1. hexagonal CrSi2, [0001] axis strained uniaxially by +1%: GGA-PBEsol elastic strain energy 1.341 meV per atom, uniaxial stress σ (positive in tension) 3.748 GPa